Calculated properties

Zn₈VHf₃ (space group Cm), Al_{Zn} defect (site 2 of 4), 1 in 24 by DFT (r2SCAN) -> substitution energy -0.38 eV
Ta₃S₅ (space group P1), Cl_{S} defect (site 7 of 10), 1 in 20 by hybrid DFT (HSE06) (remark: doubtful: it includes the strain energy of another functional's geometry) -> substitution energy 0.58 eV